crystal, space group, system, functional, vertical distance between the film's topmost and bottommost nuclei [Å], minimum distance between any two atoms [Å]
(11-20)-oriented RbHS surface, R3m, 15.5 Å film, HSE, 14.13, 1.344
(001)-oriented SrHN surface, Cmcm, 13.6 Å film, HSE, 12.61, 1.032